Calculated properties

Cl incorporated on the Si sublattice where Si-terminated NiSi₂(111) meets Ta-terminated WC-type TaN(0001) in a coincidence lattice, most favorable segregation site, 1 solute per 0.88 nm², supercell with 7:12 surface cells, rotation angle 10.9°, in-plane strains in TaN of -1% and -1%; r2SCAN (remark: an idealized interface, with no sites tried inside the TaN); shortest Cl-Ni distance from the solute 2.21 Å; shortest Cl-Ta distance from the solute 2.35 Å; shortest Cl-Si distance from the solute 2.87 Å; Bader charge of the Cl solute -0.80 e; Voronoi volume of the Cl solute 15.5 Å³